The Mg_Si-Si_N associate in β-trisilicon tetranitride (N site type: 3 × Si at mean 1.74 Å, spin polarization 0 μB at q = +3 and 1 μB at q = +2) was studied in r2SCAN (remark: it has rearranged away from the named sites; one vibration describes it poorly; such barriers missed their lab check, and real ones can be far lower), where its nonradiative electron capture barrier in the Marcus approximation, charge state +3 before capture equals 1.22 eV, its classical barrier to hole trapping by the defect in charge state +2, from configuration-coordinate curves equals 0.39 eV and its Marcus barrier for valence-band hole capture by the +2 charge state equals 0.17 eV.
The Zn_Ga-Vac_Ga associate in wurtzite gallium mononitride (total spin moment of 2 μB in the 0 charge state and 3 μB in the -1 charge state, with a metastable structure in the 0 charge state) was studied in HSE06 (remark: the same atoms are lower as another defect; may be a broken-symmetry spin state; the spin is unsure; the carrier's state changes on the way, so the curve is extrapolated; the carrier changes its orbital on the way; such barriers missed their lab check, and real ones can be far lower), where its nonradiative electron capture barrier in the Marcus approximation, charge state 0 before capture equals 1.48 eV.
Within DD-r2SCAN, interstitial O in hexagonal La2O3 (space group P-3m1) (net spin 0 μB at charge 0 and 1 μB at charge -1, in a metastable form at charge 0) (remark: a lower electronic state was found; one charge is never the lowest (negative U); one vibration describes it poorly; the host also self-traps holes; from an extrapolated curve; such barriers missed their lab check, and real ones can be far lower) is found to have a Marcus barrier for valence-band hole capture by the -1 charge state of 0.11 eV.
The O_C-Hᵢ associate in 4H-carborundum (space group P6₃mc, No. 186) (C(h) site, total magnetization 0 μ_B (q = +3) and 1 μ_B (q = +2)) was studied in HSE06 (remark: one charge is never the lowest (negative U); the pair isn't bound at some charges; other motions may carry the capture; the carrier moves to other atoms on the way, and a lower barrier may exist; one vibration describes it poorly; such barriers missed their lab check, and real ones can be far lower), where its nonradiative electron capture barrier in the Marcus approximation, charge state +3 before capture equals 0.25 eV.
Within r2SCAN, the Ni_Zr defect in monoclinic zirconium(IV) oxide (space group P2₁/c, No. 14) (M_tot = 1 μ_B at q = -1, M_tot = 2 μ_B at q = -2) (remark: the host also self-traps holes; such barriers missed their lab check, and real ones can be far lower) is found to have a Marcus barrier for valence-band hole capture by the -2 charge state of 0.01 eV.
Within HISS, the Bi_Si-Bi_Si associate in diamond cubic elemental silicon (M_tot = 0 μ_B at q = +2, M_tot = 1 μ_B at q = +1) (remark: one charge is never the lowest (negative U); the pair isn't bound at some charges; such barriers missed their lab check, and real ones can be far lower) is found to have a nonradiative electron capture barrier in the Marcus approximation, charge state +2 before capture of 1.87 eV.
The W_Hf-Hᵢ associate in hafnium zirconate (space group Pc, No. 7) (total spin moment of 1 μB in the 0 charge state and 2 μB in the -1 charge state, with a metastable structure in the 0 charge state) was studied in HISS (remark: the host also self-traps holes; such barriers missed their lab check, and real ones can be far lower), where its Marcus barrier for valence-band hole capture by the -1 charge state equals 2.24 eV.
Within r2SCAN, the Sb_Cd defect in zinc-blende cadmium(II) telluride (space group F4̄3m, No. 216) (M_tot = 0 μ_B at q = +1, M_tot = 1 μ_B at q = 0) (remark: other motions may carry the capture; one vibration describes it poorly; from an extrapolated curve; such barriers missed their lab check, and real ones can be far lower) is found to have a Marcus barrier for valence-band hole capture by the 0 charge state of 0.06 eV.
Ga on Si's site next to interstitial H in zinc-blende SiGe (space group F-43m) (an ordered alloy, net spin 1 μB at charge -1 and 0 μB at charge -2, in a metastable form at charge -1) was studied in HISS (remark: one charge is never the lowest (negative U); the pair isn't bound at some charges; other motions may carry the capture; such barriers missed their lab check, and real ones can be far lower), where its Marcus barrier for valence-band hole capture by the -2 charge state equals 0.25 eV.
Zn on Cu's site in Cu2O (space group Pn-3m) (net spin 0 μB at charge +1 and 1 μB at charge 0) was studied in HISS (remark: such barriers missed their lab check, and real ones can be far lower), where its Marcus barrier for valence-band hole capture by the 0 charge state equals 1.22 eV.
Within DD-r2SCAN, B on Si's site next to Ge on Si's site in α-quartz SiO2 (space group P3221) (net spin 2 μB at charge +1 and 1 μB at charge 0, in a metastable form at charge 0) (remark: such barriers missed their lab check, and real ones can be far lower) is found to have a Marcus barrier for valence-band hole capture by the 0 charge state of 0.01 eV.
Within HSE06, the Vac_As-Hᵢ associate in zinc-blende gallium monoarsenide (space group F4̄3m, No. 216) (total magnetization 0 μB (charge 0) and 1 μB (charge -1), defect in a metastable atomic configuration at charges 0 and -1) (remark: one charge is never the lowest (negative U); other motions may carry the capture; from an extrapolated curve; such barriers missed their lab check, and real ones can be far lower) is found to have a Marcus barrier for valence-band hole capture by the -1 charge state of 0.36 eV.
Within HISS, the Al_Ga-Oᵢ associate in indium gallium zinc oxide (space group P2/m, No. 10) (no cation disorder, net spin moment per supercell 0 μB in charge state +2 and 1 μB in charge state +1) (remark: one vibration describes it poorly; the carrier changes its orbital on the way; from an extrapolated curve; such barriers missed their lab check, and real ones can be far lower) is found to have a nonradiative electron capture barrier in the Marcus approximation, charge state +2 before capture of 0.06 eV and a Marcus barrier for valence-band hole capture by the +1 charge state of 0.60 eV.
Within r2SCAN, the Ti_Al-Hᵢ associate in w-aluminium nitride (total spin moment of 0 μB in the +2 charge state and 1 μB in the +1 charge state, with a metastable structure in the +1 charge state) (remark: one charge is never the lowest (negative U); the pair isn't bound at some charges; such barriers missed their lab check, and real ones can be far lower) is found to have a nonradiative electron capture barrier in the Marcus approximation, charge state +2 before capture of 0.59 eV, a classical barrier to hole trapping by the defect in charge state +1, from configuration-coordinate curves of 1.29 eV and a Marcus barrier for valence-band hole capture by the +1 charge state of 1.16 eV.
Within HISS, the Ca_Hf-Vac_O associate in monoclinic hafnium(IV) oxide (O site surrounded by 3 Hf atoms averaging 2.08 Å away, m_tot(q = +2) = 0 μB, m_tot(q = +1) = 1 μB, q = +1 not in its ground-state configuration) (remark: one charge is never the lowest (negative U); such barriers missed their lab check, and real ones can be far lower) is found to have a nonradiative electron capture barrier in the Marcus approximation, charge state +2 before capture of 0.12 eV.
Within HISS, Co on Si's site in Si2N2O (space group Cmc21) (net spin 5 μB at charge 0 and 4 μB at charge -1) (remark: the carrier changes its orbital on the way; a real capture probably passes through an excited state; such barriers missed their lab check, and real ones can be far lower) is found to have a Marcus barrier for valence-band hole capture by the -1 charge state of 0.08 eV.
The Sc_B defect in zinc-blende boron monoarsenide (M_tot = 1 μ_B at q = +1, M_tot = 0 μ_B at q = 0) was studied in DD-r2SCAN (remark: it has rearranged away from the named sites; other motions may carry the capture; from an extrapolated curve; such barriers missed their lab check, and real ones can be far lower), where its nonradiative electron capture barrier in the Marcus approximation, charge state +1 before capture equals 1.08 eV.
Nb on Mg's site in MgO (space group Fm-3m) (net spin 1 μB at charge +2 and 2 μB at charge +1) was studied in HSE06 (remark: the carrier changes its orbital on the way; such barriers missed their lab check, and real ones can be far lower), where its nonradiative electron capture barrier in the Marcus approximation, charge state +2 before capture equals 0.52 eV and its Marcus barrier for valence-band hole capture by the +1 charge state equals 1.09 eV.